We ran HISS on a Se vacancy with added N near the interface of amorphous HfO2 on monolayer WSe2 (1.6 Å into the monolayer WSe2 from interface 1) (remark: one site in one model; one charge is only metastable; the same calculation in HSE06 missed its lab check) and found that its transition level above valence band of monolayer WSe2 (+1/0) is -0.23 eV.